Calculated properties

crystal  symmetry  method  remark  top zone-centre optical mode [cm^-1]
ordered MgS0.8Se0.2  #139  SG4  without LO-TO splitting  349
Au3InSbBi  P21/m  PBEsol  without LO-TO splitting  143
Sc4Au3Ge  R-3m  PET-MAD-S 1.6 (machine-learned potential)  without LO-TO splitting  223
CuPt4Nb5  #123  SevenNet-0 (machine-learned potential)  doubtful: it relaxed to a cell whose proportions differ from the given one's by over 8%; without LO-TO splitting  172
Ga4Ni2Ca3  #12  PET-OMat-S (machine-learned potential)  without LO-TO splitting  238
Al2Ga3NP4  #8  SevenNet-0 (machine-learned potential)  without LO-TO splitting  489
Hg3CdS2Te2  #160  Stillinger-Weber (force field)  without LO-TO splitting  328
Al2AgNi  #123  PBEsol  without LO-TO splitting  333
ordered Hf0.5Ti1.5P  #107  SevenNet-0 (machine-learned potential)  without LO-TO splitting  367
AlB2P2As  #119  PET-OMAD-S+D3(BJ) (machine-learned potential)  without LO-TO splitting  701
Hf2CN4  #164  SevenNet-0 (machine-learned potential)  without LO-TO splitting  2069
Sc4Rh2CuZn  R-3m  PBEsol  without LO-TO splitting  253
Ir2HfSc  #139  PBEsol  without LO-TO splitting  272
Rb2Se5  C2/m  PBEsol  without LO-TO splitting  247
Co5BSi2  I4/mcm  SevenNet-l3i5 (machine-learned potential)  without LO-TO splitting  530
TaMoAs2  P-3m1  MACE-MPA-0 (machine-learned potential)  without LO-TO splitting  250
WAlN2  P3m1  PBEsol  without LO-TO splitting  821
ordered AlAs0.25Sb0.75  #156  PBEsol  without LO-TO splitting  351
Y6SiTe3S2  #12  PBEsol  without LO-TO splitting  339
ZnCuHf4  #124  PBEsol  without LO-TO splitting  286
SnCdPb2Se4  #160  PBEsol  without LO-TO splitting  157
MoTa3As3P  #8  PET-MAD-S 1.6 (machine-learned potential)  without LO-TO splitting  365
PtNb2  #140  PBEsol  without LO-TO splitting  268
Pd8Cr  #139  r2SCAN  not the ground state; without LO-TO splitting  198
Au5Ag2Cu  I4/mmm  EAM (force field)  without LO-TO splitting  165
Al5Cu2Ni3  #65  PBEsol  without LO-TO splitting  349
InTi5  #189  MACE-MPA-0 (machine-learned potential)  without LO-TO splitting  200
MgSeO4 (magnesium selenate)  #82  MACE-MPA-0 (machine-learned potential)  without LO-TO splitting  851
Rh4Zr3Mg  #166  PBEsol  without LO-TO splitting  275
Pd5Pt  #187  PET-OMAD-S (machine-learned potential)  without LO-TO splitting  221
NbNaK2O4  #82  PBEsol  without LO-TO splitting  804
Hf3RhCo2  Cmmm  SevenNet-l3i5 (machine-learned potential)  without LO-TO splitting  158